DFT results

Compound	Space group	Functional	Mixing energy relative to Cs5CuBi2 and K5CuBi2 in the R-3m structure [meV per atom]
Cs4KCuBi2	R-3m	DFT-PBEsol	28.16